Within DFT (PBEsol), Ta2WGe3Si3 [C2] is found to have a lowest optical phonon at the zone centre (negative if imaginary) of 106.4 cm⁻¹. Within DFT (PBEsol), Cr2GaC [R-3m] is found to have a lowest optical phonon at the zone centre (negative if imaginary) of 114.4 cm⁻¹. Within DFT (PBEsol), MgPtAs [F-43m] is found to have a lowest optical phonon at the zone centre (negative if imaginary) of 119.2 cm⁻¹. Within DFT (PBEsol), TiIr5 [Cmmm] is found to have a lowest optical phonon at the zone centre (negative if imaginary) of 113.7 cm⁻¹.